- LiAgAlGaS4 in I-4: r²SCAN static dielectric constant 7.6